DFT results

crystal & symmetry & system & expt. & functional & surface energy [J/m²] \\
\hline
BiCuP2Te6 & R-3 & (10-17) surface & - & r²SCAN+rVV10 & 0.32 \\
Rb$_{2}$MnTe$_{2}$ & #72 & (100) surface plane & - & r2SCAN & 0.21 \\
Cu$_{5}$Au$_{6}$ & #71 & (123) surface plane & - & r2SCAN & 1.06 \\
alpha-Si$_{3}$N$_{4}$ & - & (10$\bar{1}$0) surface plane & Si3N4 (phase not stated): mean surface energy 1.8 J/m² (powder, clean, not oxidised) & r2SCAN & 3.01 \\
Sm3InS6 & Pnnm & (010) surface & - & r2SCAN & 0.87 \\
Tl2CdBr2Cl2 & Ama2 & (001) surface & - & r²SCAN+rVV10 & 0.26 \\
C14 FeBe$_{2}$ & - & (21$\bar{3}$0) surface plane & - & r2SCAN & 3.00 \\
Mg$_{4}$Te$_{3}$S & #25 & (010) surface plane & - & r2SCAN & 0.40 \\
Y2Mn2Co15 & R-3m & (11-23) surface & - & r2SCAN & 2.09 \\
Ca$_{3}$AlAs$_{3}$ & #62 & (001) surface plane & - & r²SCAN+rVV10 & 0.77 \\
CaPtGe & #62 & (101) surface plane & - & r2SCAN & 0.79 \\
Mn3Al2B2 & Cmmm & (150) surface & - & r2SCAN & 2.19 \\
Hg$_{2}$GeTe$_{4}$ & #82 & (001) surface plane & - & r2SCAN & 0.21 \\
Ta$_{4}$GaB & #124 & (221) surface plane & - & r2SCAN & 3.13 \\
SrIn$_{2}$S$_{4}$ & #62 & (011) surface plane & - & r²SCAN+rVV10 & 0.80 \\
CdIn2SnAs4 & I-42m & (102) surface & - & r²SCAN+rVV10 & 0.70 \\
ErIrSi & Pnma & (201) surface & - & r2SCAN & 1.70 \\
Nb$_{6}$OsPt & #200 & (312) surface plane & - & r2SCAN & 2.81 \\
Li$_{2}$AuSn & #216 & (110) surface plane & - & r2SCAN & 0.75 \\
HfMoTc & #74 & (211) surface plane & - & r2SCAN & 2.81 \\
W$_{11}$Al$_{4}$ & #2 & (10$\bar{1}$) surface plane & - & r2SCAN & 3.08 \\
Ba$_{3}$GeO$_{5}$ & #140 & (100) surface plane & - & r2SCAN & 0.79 \\
MoGeAs & #12 & (20$\bar{1}$) surface plane & - & r2SCAN & 1.18 \\
NbMn2Ni9 & P4/mmm & (100) surface & - & r2SCAN & 2.49 \\